Simulation summary

Calculations on Sr8P5Br (I-4) with r2SCAN+rVV10 yield a m*_DOS (electrons) of 0.91 m0, a N_c at 300 K of 2.2e+19 cm^-3, a splitting between the lowest and second-lowest conduction bands of 0.10 eV, a hole eff. mass of 1.0 m0, a density of states effective mass of holes of 1.7 m0 and an effective density of states for holes at T = 300 K of 5.4e+19 cm^-3.